Computed values

Task: estimate the r2SCAN result for Cs4Ga2HgSiTe8 [Cc, No. 9].
Answer: shear modulus G 7 GPa and E-modulus 19 GPa

Q: What does r2SCAN+rVV10 give for zinc beryllium selenide (ZnBe2Se3) [Cc, No. 9] (temperature: 300, grain: 20)?
A: The κL,c(300 K) from DFT (r2SCAN) + phonon BTE is 20.95 W/(m K).

Q: What does HSE06 give for zinc aluminum tantalum nitride (Zn2AlTaN4) [I-4, No. 82]?
A: The ΔHf is -0.81 eV per atom.

When MoS2 (R3m) is measured, the density is 5.0098 g/cm³ (3R, single crystal).
Task: estimate the r2SCAN+D4 result for 3R-MoS2.
Answer: calculated density 4.89 g/cc and energy relative to the most stable decomposition products -255 meV/atom